Simulation summary

Within r2SCAN, the (10-11) surface of ScSe (space group P63/mmc) is found to have a specific surface energy of 1.0 J m-2.